Calculated properties

According to r2SCAN, the (112̄0) facet of rhombohedral CSScY in R3m (thickness t = 5.3 Å) has an ionization energy of 3.29 eV.

According to r2SCAN, the (100) facet of tetragonal SrS₃ (strontium trisulfide) in P4̄2₁m (thickness t = 6.7 Å) has an ionization energy of 5.61 eV.

According to r2SCAN+D3(BJ), a sheet of Zr2Se3Te in C2/m (1 layer) has an ionization energy of 5.32 eV.

According to r2SCAN+D3(BJ), a freestanding sheet of triclinic niobium trisulfide (layer count 1) has an ionization energy of 5.06 eV.